A Ga atom (bonded to 4 O; 3.84 Å from the defect) at an O vacancy (charge +2; the missing O was bonded to 2 In and 2 Zn; nearest metals Zn at 1.7 Å, In at 2.6 Å, Ga at 3.0 Å, Zn at 3.1 Å and Zn at 3.2 Å) in amorphous In-Ga-Zn oxide (In:Ga:Zn = 1:1:2) was studied in HSE06 on r2SCAN geometries (remark: such values missed their lab check; a learned potential made the glass; includes a lasting rearrangement of the glass), where its quadrupole coupling C_Q of ⁷¹Ga equals -24.3 MHz.
Within optB88-vdW//rev-vdW-DF2, the elementary step CCH2CH2CHCCH2CHC* + * → CCH2CH2CCCH2CHC* + H* on Ir(211) (remark: not checked against measurements) is found to have a reaction energy (each species adsorbed separately) of -0.57 eV.
Within HSE06, a hafnium monovacancy (V_Hf) in monoclinic HfO2 (P21/c) (charge +1, spin 1/2, about C1 symmetry, nucleus: O with 3 Hf at 2.08 to 2.19 Å and 1 O at 2.19 Å, 2.19 Å from the atom with the most spin) (remark: a lower, rearranged state exists; the state is in doubt) is found to have a net p spin on the atom (in its PAW sphere) of 0.258 electrons.
The Al–Al solute pair (both atoms on Ru lattice sites) in Ru (P63/mmc) (supercell of 96 sites, pair distance 2.74 Å, ideal sites 2.65 Å apart, 4 shared host neighbours) was studied in RPBE on rescaled r2SCAN geometries (remark: the same calculation in r2SCAN missed its lab check on indium's pairs in Cu and Ag; the interaction reaches far, so further shells and periodic images may matter), where its binding energy (positive if they attract) equals 0.056 eV.
Within ωB97M-V//ωB97X-D3(BJ), the H-loss channel forming CBr⁻ in DEA to gaseous CHBr (remark: not checked against measurements; a ground state's spin is unsure) is found to have a thermochemical threshold energy at 0 K of 1.99 eV.
An O atom (bonded to 3 Ga; 3.21 Å from the defect) at interstitial H (charge -1; as a hydroxyl; nearest metals Ga at 2.4 Å, In at 2.6 Å, In at 2.6 Å, Ga at 2.8 Å and In at 2.9 Å) in amorphous In-Ga-O with In:Ga = 2:1 was studied in r2SCAN (remark: not checked against measurements; a learned potential made the glass; metals trap two of the electrons, and in HSE06 such forms are almost never as stable as charge +1; without the cell's charged background, about 0.2 eV higher per unit of positive charge; with the core hole its sign may differ), where its initial-state O 1s binding-energy shift (relative to its element's mean in the defect-free film) equals 0.62 eV and its initial-state O 1s binding-energy shift (relative to the same atom without the defect) equals -0.04 eV.
Within ωB97M-V//ωB97X-D3(BJ), the gas-phase dissociative ionization e⁻ + Mo(NtBu)Cl2 → Mo(NtBu)Cl + Cl⁺ + 2 e⁻ (remark: not checked against measurements) is found to have a thermochemical threshold energy at 0 K of 17.22 eV.
An ordered monolayer of the thiol C8H18S (R-SH → RS* + H*, R = octyl, H* on a surface anion) on bare monoclinic WO3(001) was studied in optB88-vdW on rev-vdW-DF2 geometries (remark: this kind of calculation missed its lab check; at one density or more, protons moved, so the layer isn't quite the equation's product), where its packing density with the lowest energy per molecule (out of 1.84 and 3.69) equals 3.69 molecules/nm².
A hydrogen–aluminum defect pair (H_i–Al_Ga) in wurtzite GaN (P63mc) (charge -1, Cs symmetry, local vibrational mode: the 3rd highest of 6) was studied in r2SCAN, where its isotope shift of the harmonic wavenumber (D in place of the defect's H) equals -344.3 cm-1 and its harmonic H/D wavenumber ratio (D in place of the defect's H) equals 1.366.
Within ωB97M(2)//PBE0-D3(BJ), the gas-phase reaction SiH2(NHtBu)2 + H2O → SiH2(NHtBu)(OH) + tBuNH2 (remark: not checked against measurements; the barrier from the reactants' complex may be much higher) is found to have an activation enthalpy at 298 K (one step, from separated reactants) of 74.3 kJ/mol.
Ti on Ga's site in GaAl7N8 (Cm) (an ordered alloy) was studied in DD-RSH-CAM (remark: this method missed its lab check on levels), where its emission width at 300 K (hole capture at charge 0) equals 0.69 eV.
Within r2SCAN, a Si vacancy near the interface of SiO2 on Si(001) under 1.5% biaxial compression (on the Si side, 7.7 Å from interface 1, site with 4 Si nearest neighbors, Fermi level at the Si valence band maximum, Si reservoir) (remark: one site in one model; not checked against measurements) is found to have a formation energy (charge +2) of 4.16 eV, a formation energy (charge +1) of 3.74 eV, a formation energy (charge 0) of 3.56 eV, a formation energy (charge -1) of 3.94 eV and a formation energy (charge -2) of 4.58 eV.
Within HSE06 on r2SCAN geometries, an In atom (with a share of the trapped electrons; neighbours O at 2.05, 2.19 and 2.21 Å; nearest metal Zn at 2.64 Å; 4.04 Å from the defect) at interstitial H (charge -1; as a hydroxyl; nearest metals Zn at 2.4 Å, Zn at 2.6 Å, Zn at 2.7 Å, Zn at 2.7 Å and Zn at 2.9 Å) in amorphous In-Zn oxide (In:Zn = 1:1) (remark: such values missed their lab check, which had only other elements; a learned potential made the glass; it may ionize in a larger cell; metals trap two of the electrons, and in HSE06 such forms are almost never as stable as charge +1; includes a lasting rearrangement of the glass) is found to have a quadrupole coupling C_Q of ¹¹⁵In of -457 MHz and a field-gradient asymmetry η of 0.48.
Within harmonic transition-state theory on r2SCAN+rVV10//rev-vdW-DF2, the cyclo[CH(SiH2)CHCHCHCH](a) → Cp(a) + SiH2(a) step on a Mo3Si(110) slab with Si termination (remark: the same calculation in rev-vdW-DF2 missed its lab check on barriers) is found to have a log10 of the forward rate constant in s⁻¹ (200 °C) of 10.6, a log10 of the forward rate constant in s⁻¹ (300 °C) of 11.2, a log10 of the forward rate constant in s⁻¹ (400 °C) of 11.6 and a log10 of the backward rate constant in s⁻¹ (300 °C, per site at unit coverages) of 9.5.
dissociation of adsorbed SiHCl3 into adsorbed SiHCl2 and an adsorbed Cl atom on Ni-terminated δ-Ni2Si(100) (axes b < a < c) was studied in harmonic transition-state theory on r2SCAN+rVV10//rev-vdW-DF2 (remark: the same calculation in rev-vdW-DF2 missed its lab check on barriers; it probably has a faster way to split), where its log10 of the forward rate constant in s⁻¹ (200 °C) equals 9.4, its log10 of the forward rate constant in s⁻¹ (300 °C) equals 9.9, its log10 of the forward rate constant in s⁻¹ (400 °C) equals 10.3, its log10 of the backward rate constant in s⁻¹ (300 °C, per site at unit coverages) equals 2.9 and its log10 of the reaction probability per collision from the gas (300 °C) equals 0.0.
the removal of one hydrogen atom from an isolated SbHCl2 molecule to leave SbCl2 was studied in r2SCAN-D4//ωB97X-D3(BJ) (remark: not checked against measurements), where its bond dissociation energy at 0 K equals 2.51 eV.
gas-phase OH⁺ formation via e⁻ + NiO(OH) → NiO + OH⁺ + 2e⁻ was studied in ωB97M-V//ωB97X-D3(BJ) (remark: not checked against measurements), where its thermochemical threshold energy at 0 K equals 16.46 eV.
the second transition state in the aqueous cleavage of the Si-Si bond of Si(OH)3-SiH3 (a cluster model of silicon) by water (6 further explicit waters, in pure water, associative path; at this point: Si-Si breaks and H transfer) was studied in B3LYP-D4/C-PCM, where its Si-Si distance (bond to the leaving group) equals 3.083 Å and its magnitude of the imaginary frequency equals 129 cm-1.
An O atom (neighbours Zn at 1.86 Å (which has 3 O), Zn at 1.90 Å (4 O), In at 2.16 Å (6 O); 2.95 Å from the defect) at an O vacancy holding one H (charge -1; as H on metal; the missing O was bonded to 1 In and 2 Ga; nearest metals Ga at 1.6 Å, Ga at 1.8 Å, In at 2.3 Å, Zn at 3.2 Å and Zn at 3.2 Å) in low-density non-crystalline InGaZnO4 (mass density 4.75 g/cm³) was studied in LAK on r2SCAN geometries (remark: such values missed their lab check; a learned potential made the glass; metals trap two of the electrons, and in HSE06 such forms are almost never as stable as charge +1), where its quadrupole coupling C_Q of ¹⁷O equals -2.07 MHz and its field-gradient asymmetry η equals 0.67.
Within PBE0-D3(BJ)//ωB97X-D3(BJ), the S⁻ + WO2⁺ ion-pair channel of gas-phase WO2S under electron impact (remark: not checked against measurements) is found to have a thermochemical threshold energy at 0 K of 11.14 eV.
the gas-phase protolysis TiF4 + CH3OH → Ti(CH3O)F3 + HF was studied in transition-state theory with Eckart tunneling on PBE0-D3(BJ)//ωB97X-D3(BJ) (remark: the same calculation in ωB97M-V missed its lab check on rates), where its log10 of the rate constant in cm³ molecule⁻¹ s⁻¹ (100 °C, high-pressure limit) equals -16.0, its log10 of the rate constant in cm³ molecule⁻¹ s⁻¹ (200 °C, high-pressure limit) equals -15.5, its log10 of the rate constant in cm³ molecule⁻¹ s⁻¹ (300 °C, high-pressure limit) equals -15.1 and its log10 of the rate constant in cm³ molecule⁻¹ s⁻¹ (400 °C, high-pressure limit) equals -14.8.
Within ωB97M-V//ωB97X-D3(BJ), gaseous TeBr3 (name: tellurium tribromide) is found to have a Te 5p share of the extra electron's orbital in the relaxed anion of 70 %, a Br 4p share of the extra electron's orbital in the relaxed anion of 29 % and a root-mean-square radius of the extra electron's orbital in the relaxed anion of 2.1 Å.
Within LC-ωPBE-D3(BJ)/SMD//B3LYP-D4, Si–N bond cleavage in SiH2(NH2)–NHSiH3 (cluster model of H-rich nitride or polysilazane) by HF in aqueous solution (extra explicit waters: 3, etchant: 1 M, mechanism: associative) (remark: this method missed its lab check) is found to have a Gibbs energy of the reactant complex relative to the separated reactants (25 °C) of 6.6 kJ/mol, a Gibbs energy of the first transition state relative to the separated reactants (Si-F forms, 25 °C) of 15.2 kJ/mol, a Gibbs energy of the first intermediate relative to the separated reactants (adduct, 25 °C) of -42.0 kJ/mol, a Gibbs energy of the second transition state relative to the separated reactants (Si-O forms and 2 H transfers, 25 °C) of 16.4 kJ/mol, a Gibbs energy of the second intermediate relative to the separated reactants (adduct, 25 °C) of -47.5 kJ/mol and a Gibbs energy of the product complex relative to the separated reactants (25 °C) of -69.0 kJ/mol.
Within rev-vdW-DF2, the Al(N(CH3)2)F surface species on IrAl(110) whose outermost layer consists of Al and Ir atoms is found to have a shortest bond from adsorbate Al to surface Ir of 2.54 Å, a shortest bond from adsorbate Al to surface Al of 2.70 Å, a shortest bond from adsorbate N to surface Al of 2.03 Å, a Al-N bond length within the adsorbate of 1.93 Å, a C-N bond length within the adsorbate of 1.48 Å and a Al-F bond length within the adsorbate of 1.68 Å.